Task: estimate the optB88-vdW result for a neutral O interstitial in Ba3As2P (P-62m) (36-atom cell, from the pure elements) (remark: doubtful: it includes the strain energy of another functional's geometry).
Answer: formation energy E_f -3.55 eV

Q: What does LDA give for a neutral Zn vacancy defect (v(Zn)) (6-fold site) in NiO4Zn2 (No. 74) (28-atom cell, chemical potentials of the pure elements) (remark: doubtful: it includes the strain energy of another functional's geometry)?
A: The formation energy E_f is 5.43 eV.

Task: estimate the PET-OMat-S (machine-learned potential) result for neutral antisite Pd on the Y sublattice (Pd(Y)) (4-fold site) in Pd2Y3 (No. 127) (Pd-rich environment, 30 atoms per supercell).
Answer: formation energy E_f -2.26 eV

Task: estimate the r²SCAN+D3(BJ) result for AsGe3P2 (No. 12).
Answer: lattice parameter along the a axis 16.02 Å, cell parameter along the b axis 3.669 Å and unit-cell parameter c 9.493 Å

Task: estimate the HSE06 result for Zr at the Al position (Zr(Al)) (6-fold site) in Al3Pt2 (No. 164) (substitution level 1/18).
Answer: DOS within ~0.4 eV of E_F 0.193 states/eV per atom

Q: What does AM05 give for the Au2InLa (11-20) surface (No. 194) (12.0 Å slab)?
A: The work function Φ is 3.44 eV.

Task: estimate the r²SCAN+D4 result for a neutral As vacancy defect (v(As)) (next to 1 B and 3 Ga) in As2BGa (No. 156) (36-site supercell) (remark: doubtful: the moment doesn't fit the electron count, so bands are partly filled on this k-mesh).
Answer: total magnetization of the cell 0.750 Bohr magnetons and highest spin moment of any atom 0.317 Bohr magnetons

Task: estimate the r²SCAN+SOC result for a neutral C vacancy defect (v(C)) (site 1 of 2) in C3Hf6N4Zr (No. 12) (42-site supercell).
Answer: DOS within ~0.4 eV of E_F 0.221 states/eV per atom

Q: What does PBEsol+SOC give for substitutional Mo (Mo(Se)) in trigonal Se (3.7% Mo doping) (remark: doubtful: the moment doesn't fit the electron count, so bands are partly filled on this k-mesh)?
A: The computed occupied-unoccupied gap is 0.000 eV.

Q: What does GGA-PBEsol give for LaP2Rh2 (No. 129)?
A: The average volume per atom is 16.5 Å³ per atom.

Task: estimate the GGA-PBEsol result for the CKN (010) surface (No. 9) (6.5 Å slab).
Answer: conduction band minimum below the vacuum level 0.90 eV

Task: estimate the mTASK result for a neutral H interstitial in CaMgIn (I4/mmm) (30-atom cell).
Answer: DOS within ~0.4 eV of E_F 0.492 states/eV per atom

Q: What does GW (G₀W₀@PBEsol) give for sinoite (N2OSi2)?
A: The computed max. energy gap near E_F is 6.987 eV and the computed occupied-unoccupied gap is 6.987 eV.

Q: What does r²SCAN give for Pd substituting for Sn in Cu2ZnSnS4 (I-4) (1 in 4)?
A: The computed occupied-unoccupied gap is 0.000 eV.

Task: estimate the HISS result for the Au5Ti3 (110) surface (No. 123) (4.8 Å slab).
Answer: computed band-gap energy 0.00 eV

Q: What does optB88-vdW give for As at the Li position (As(Li)) in ferroelectric LiNbO3 (substitution level 1/8) (remark: doubtful)?
A: The total magnetization of the cell is 0.001 Bohr magnetons.

Task: estimate the HSE06 result for a neutral Cu vacancy in RbNaCuP (P21/m) (32-atom cell, from the pure elements) (remark: doubtful: it includes the strain energy of another functional's geometry).
Answer: formation energy E_f 1.75 eV

Task: estimate the TASK result for a (100) film of PdAu2Sn6 (about 10 Å thick (on the ordered crystal's own axes)) (remark: doubtful).
Answer: DOS within ~0.2 eV of E_F 0.450 states/eV per atom

Task: estimate the GGA-PBEsol result for Ag substituting for Pd in Mg4Pd3 (R-3) (1 in 12) (remark: doubtful).
Answer: DOS within ~0.4 eV of E_F 0.376 states/eV per atom

Task: estimate the rVV10 result for the Au4CeZn2 (100) surface (No. 139) (6.9 Å slab).
Answer: magnetization M 0.14 μB/atom

Task: estimate the r²SCAN+rVV10 result for Y substituting for Zr in SrZrP2O8 (P-1) (1 in 4).
Answer: total magnetization of the cell 1 Bohr magnetons and highest spin moment of any atom 0.309 Bohr magnetons

Task: estimate the r²SCAN result for Te at the Be position (Te(Be)) in wurtzite-derived BeN2Si (substitution level 1/8) (remark: doubtful).
Answer: computed max. energy gap near E_F 1.496 eV

Q: What does LDA give for a slab cut parallel to the (10-11) plane of Co2Ni2Pt (~9 Å thick, indexed on the ordered crystal's axes, outermost Co replaced by Pd)?
A: The work function Φ is 5.33 eV.

Task: estimate the PET-OMat-S (machine-learned potential) result for the Ge2LaRhZn (100) surface (No. 119) (6.2 Å slab).
Answer: surface energy per unit area 1.08 J/m²